With r2SCAN+U, scaled to measurement, we obtain for 6H-rubidium magnesium trifluoride a photoluminescence (PL) emission energy of divalent manganese from r2SCAN with a Hubbard U correction of 2.10 eV. With r2SCAN+U, scaled to measurement, we obtain for Mg$_{2}$Sn$_{3}$O$_{8}$ (P6$_{3}$mc, hexagonal) a photoluminescence (PL) emission energy of divalent manganese from r2SCAN with a Hubbard U correction of 2.14 eV.